First-principles data

According to r2SCAN+D4, CuBr (I4/m) has a ΔE$_f$ of -0.22 eV per atom. Measurements on CuBr (sphalerite, F-43m) find a formation enthalpy of -104.6 kJ/mol. According to r2SCAN+rVV10, Rb2MoS3 (Cmcm, #63) has a ΔE$_f$ of -1.08 eV per atom. At the DFT-r2SCAN level, SnBaLi$_2$ (Pmmn, #59) shows a ΔE$_f$ of -0.57 eV per atom. According to r2SCAN+rVV10, TiBiCsS$_4$ (P2$_1$, #4) has a ΔE$_f$ of -1.16 eV per atom.